First-principles data

Be2Zn2SeS3 (Cm) | HSE06+BSE | 589 nm refractive index with excitonic contributions included 2.566